{"compound": "Si–N bond cleavage by aqueous OH⁻ in the silicon nitride cluster model SiF3-NHSiH3", "system": "with 3 extra explicit water molecules and 1 M etchant, via an associative route", "method": "r2SCAN-D4/SMD//B3LYP-D4", "remark": "this method missed its lab check", "G_rel of the 4th TS (Si–N bond-breaking step, 25 °C, separated reactants as reference) [kJ/mol]": -42.5, "Gibbs free energy change from the separated reactants to the product complex at 25 °C [kJ/mol]": -93.3}
{"compound": "the aqueous cleavage of the Si-O bond of Si(OH)F2-OSiH3 (a cluster model of SiO2) by water", "system": "3 further explicit waters, in pure water, associative path", "method": "DLPNO-CCSD(T)/CBS//B3LYP-D4 plus ωB97M-V/SMD solvation", "remark": "this method missed its lab check", "G_rel of the 4th TS (Si–O bond-breaking step, 25 °C, separated reactants as reference) [kJ/mol]": 49.5, "Gibbs free energy change from the separated reactants to the product complex at 25 °C [kJ/mol]": 23.2}